Calculated properties

Crystal	Method	Interface energy [J/m²]
NiSi2 on a CdSe(0001) substrate	r2SCAN meta-GGA	0.970
Sb on a CdTe(110) substrate	r2SCAN meta-GGA	0.525
Tb on GaSb(110)	r2SCAN meta-GGA	-2.58
Ni2Si on a Ga2AsP(001) substrate	r2SCAN meta-GGA	1.46
K on AlP(001)	r2SCAN meta-GGA	0.328
Rh on an AlGaAs2(001) substrate	r2SCAN meta-GGA	-0.125
Ho on ZnSe(001)	r2SCAN meta-GGA	-2.89
Lu3Si5 on a CdZnTe2(001) substrate	r2SCAN meta-GGA	-0.149
LaSi on a Cd2SeTe(001) substrate	r2SCAN meta-GGA	-1.12
Nb on an InP(100) substrate	r2SCAN meta-GGA	-0.581
Cu on an InAs(110) substrate	r2SCAN meta-GGA	1.02
Re on an InGaAs2(110) substrate	r2SCAN meta-GGA	1.30
HfSi2 on a SiGe(110) substrate	r2SCAN meta-GGA	1.32
Ho on a SiGe(110) substrate	r2SCAN meta-GGA	-1.89
α-FeSi2 on a CdSe(10-10) substrate	r2SCAN meta-GGA	1.66
Re on BP(110)	r2SCAN meta-GGA	1.86
TiSi2 on a GaSb(100) substrate	r2SCAN meta-GGA	1.24
Gd on a ZnSe(110) substrate	r2SCAN meta-GGA	-2.55
TiN on a ZnSe(110) substrate	r2SCAN meta-GGA	1.29
YAs on a Ga2AsP(110) substrate	r2SCAN meta-GGA	0.949
Y on an InGaP2(001) substrate	r2SCAN meta-GGA	-3.62
W on an AlGaSb2(001) substrate	r2SCAN meta-GGA	1.66
HfB2 on an InGaP2(001) substrate	r2SCAN meta-GGA	1.34
PtSi on an InGaP2(110) substrate	r2SCAN meta-GGA	0.788